Calculated properties

Si(111) with one H bonded to every outermost Si atom, etch step (*Si)GeI3 + HF(g) → *SiH + GeI3F(g) (HF breaking the last Ge-Si back bond), periodic surface cell, 1.15 nm² in area by r2SCAN+rVV10 -> ZPE correction to the activation energy from the adsorbed state -0.15 eV, zero-point energy correction to the transition-state energy, relative to the separated reactants -0.11 eV, zero-point energy correction to the pre-reaction adsorption energy 0.04 eV, zero-point vibrational energy correction to the overall reaction energy, separated reactants to separated products 0.00 eV